Computed values

formula & space group & system & method & remark & result \\
\hline
TiMoCo6 & P-6m2 & -3% biaxial strain in the (0001) plane & r2SCAN meta-GGA & doubtful & E$_{strained}$ − E$_{unstrained}$ 38.69 meV per atom \\
Sc$_{6}$SnGeS$_{4}$ & No. 12 & -1% uniaxial strain along [010] & SevenNet-0 (machine-learned potential) & - & E$_{strained}$ − E$_{unstrained}$ 0.293 meV per atom; applied uniaxial stress (σ > 0 for tension) -0.502 GPa \\
SnPdTe$_{3}$Se & No. 156 & +0.75% biaxial strain in the (0001) plane & MACE-MPA-0 (machine-learned potential) & - & E$_{strained}$ − E$_{unstrained}$ 0.632 meV per atom; average in-plane stress (tensile positive) 0.502 GPa \\
BaCaCdSb$_{2}$ & No. 36 & +1% uniaxial strain along [100] & r2SCAN meta-GGA & - & E$_{strained}$ − E$_{unstrained}$ 0.661 meV per atom; applied uniaxial stress (σ > 0 for tension) 0.658 GPa \\
C$_{8}$H$_{6}$N$_{2}$O$_{2}$Te$_{4}$ & No. 2 & +3% biaxial strain in the (010) plane, other dimensions held & r²SCAN+D3(BJ) & - & E$_{strained}$ − E$_{unstrained}$ 1.998 meV per atom; average in-plane stress (tensile positive) 0.592 GPa \\
Be$_{3}$CdHg$_{3}$S$_{7}$ & No. 160 & +0.5% uniaxial strain along [0001] & SevenNet-0 (machine-learned potential) & - & E$_{strained}$ − E$_{unstrained}$ 0.161 meV per atom; applied uniaxial stress (σ > 0 for tension) 0.483 GPa \\
Co$_{2}$PdSi$_{2}$ & No. 127 & +2.4% biaxial strain in the (100) plane, other dimensions held & MACE-MPA-0 (machine-learned potential) & - & E$_{strained}$ − E$_{unstrained}$ 16.13 meV per atom; average in-plane stress (tensile positive) 8.566 GPa \\
Fe$_{2}$NiB & No. 82 & +1% uniaxial strain along [001] & PET-OMat-S (machine-learned potential) & - & E$_{strained}$ − E$_{unstrained}$ 0.847 meV per atom; applied uniaxial stress (σ > 0 for tension) 2.808 GPa \\
Ti$_{3}$Cu$_{2}$In$_{3}$ & No. 189 & +0.8% biaxial strain in the (0001) plane & r2SCAN meta-GGA & doubtful & E$_{strained}$ − E$_{unstrained}$ 1.303 meV per atom; average in-plane stress (tensile positive) 1.367 GPa \\
CdHg$_{3}$S$_{4}$ & No. 215 & -3% biaxial strain in the (110) plane & TM & - & E$_{strained}$ − E$_{unstrained}$ 6.619 meV per atom; average in-plane stress (tensile positive) -1.371 GPa \\
SnPbSi$_{4}$CGe$_{5}$ & No. 146 & +0.8% biaxial strain in the (0001) plane & PET-MAD-S 1.6 (machine-learned potential) & - & E$_{strained}$ − E$_{unstrained}$ 1.292 meV per atom; average in-plane stress (tensile positive) 1.188 GPa \\
COS & No. 160 & +2% biaxial strain in the (10-10) plane, other dimensions held & r²SCAN+rVV10 & - & E$_{strained}$ − E$_{unstrained}$ 0.319 meV per atom; average in-plane stress (tensile positive) 0.445 GPa \\
Sr2AgAuBi2 & P-4m2 & +1% uniaxial strain along [100] & PET-OMat-S (machine-learned potential) & - & E$_{strained}$ − E$_{unstrained}$ 0.515 meV per atom; applied uniaxial stress (σ > 0 for tension) 0.484 GPa \\
SC16 GaAs & Pa-3 & +2.4% biaxial strain in the (001) plane & GAM & - & E$_{strained}$ − E$_{unstrained}$ 7.727 meV per atom; average in-plane stress (tensile positive) 2.359 GPa \\
TaNb$_{3}$P$_{8}$ & No. 1 & +3.6% biaxial strain in the (001) plane, other dimensions held & GGA-PBEsol & - & E$_{strained}$ − E$_{unstrained}$ 46.28 meV per atom; average in-plane stress (tensile positive) 12.23 GPa \\
CaPtGa$_{6}$ & No. 123 & -1% biaxial strain in the (001) plane & PET-OMAD-S (machine-learned potential) & - & E$_{strained}$ − E$_{unstrained}$ 0.629 meV per atom; average in-plane stress (tensile positive) -0.548 GPa \\
Ba$_{2}$TlPCl$_{2}$ & No. 187 & -2.25% uniaxial strain along [1-100], other dimensions held & r2SCAN meta-GGA & - & E$_{strained}$ − E$_{unstrained}$ 2.840 meV per atom; applied uniaxial stress (σ > 0 for tension) -1.019 GPa \\
GaAl3P4 & Pmm2 & +1.5% biaxial strain in the (100) plane & GGA-PBEsol & - & E$_{strained}$ − E$_{unstrained}$ 4.873 meV per atom; average in-plane stress (tensile positive) 2.590 GPa \\
Ru$_{2}$GeSi & No. 4 & +1.2% biaxial strain in the (010) plane & PET-OMAD-S+D3(BJ) (machine-learned potential) & - & E$_{strained}$ − E$_{unstrained}$ 3.235 meV per atom; average in-plane stress (tensile positive) 3.284 GPa \\
LaMnPtGe2 & I-4m2 & -2% biaxial strain in the (001) plane & PET-OMat-S (machine-learned potential) & - & E$_{strained}$ − E$_{unstrained}$ 6.257 meV per atom; average in-plane stress (tensile positive) -2.638 GPa \\
CoMn & No. 156 & +2.4% biaxial strain in the (10-10) plane & GGA-PBEsol & doubtful & E$_{strained}$ − E$_{unstrained}$ 15.24 meV per atom \\
Ta2Ru & C2/m & +2.4% uniaxial strain along [100] & PET-OMat-S (machine-learned potential) & - & E$_{strained}$ − E$_{unstrained}$ 5.534 meV per atom; applied uniaxial stress (σ > 0 for tension) 4.319 GPa \\
Ag2O3 & Fdd2 & +3.38% shear strain between [010] and [001] & r2SCAN meta-GGA & - & E$_{strained}$ − E$_{unstrained}$ 2.406 meV per atom; shear stress 1.821 GPa \\
CaZrSiGeO7 & P1 & -0.8% biaxial strain in the (001) plane & SG4 & - & E$_{strained}$ − E$_{unstrained}$ 1.265 meV per atom; average in-plane stress (tensile positive) -1.686 GPa \\
Zr$_{3}$Se$_{2}$Te$_{4}$ & No. 164 & -2.25% biaxial strain in the (0001) plane & rVV10 & doubtful & E$_{strained}$ − E$_{unstrained}$ 7.333 meV per atom \\
In6AlSb7 & R3m & +0.75% uniaxial strain along [1-100] & SevenNet-0 (machine-learned potential) & - & E$_{strained}$ − E$_{unstrained}$ 0.235 meV per atom; applied uniaxial stress (σ > 0 for tension) 0.283 GPa \\
CdMgZn$_{3}$O$_{5}$ & No. 1 & +2.4% uniaxial strain along [010] & r2SCAN meta-GGA & - & E$_{strained}$ − E$_{unstrained}$ 2.320 meV per atom; applied uniaxial stress (σ > 0 for tension) 2.515 GPa \\
Ba2LaTaO6 & P21/c & +2.25% shear strain between [001] and [010] & GGA-PBEsol & - & E$_{strained}$ − E$_{unstrained}$ 0.948 meV per atom; shear stress 0.850 GPa \\
Rh$_{3}$Zn & No. 44 & -1.5% biaxial strain in the (100) plane & PET-MAD-S 1.6 (machine-learned potential) & - & E$_{strained}$ − E$_{unstrained}$ 7.565 meV per atom; average in-plane stress (tensile positive) -6.056 GPa \\
HfTiGe$_{2}$O$_{8}$ & No. 44 & +1.5% biaxial strain in the (001) plane, other dimensions held & GGA-PBEsol & doubtful: two programs disagree under PBEsol & E$_{strained}$ − E$_{unstrained}$ 6.166 meV per atom \\
InAlWO6 & P-31c & -2.4% biaxial strain in the (11-20) plane & MACE-MPA-0+D3(BJ) (machine-learned potential) & - & E$_{strained}$ − E$_{unstrained}$ 12.05 meV per atom; average in-plane stress (tensile positive) -7.433 GPa \\
Mg$_{2}$Sc$_{2}$O$_{5}$ & No. 194 & -1.5% uniaxial strain along [1-100] & rigid-ion Morse (force field) & - & E$_{strained}$ − E$_{unstrained}$ 0.856 meV per atom; applied uniaxial stress (σ > 0 for tension) -1.430 GPa \\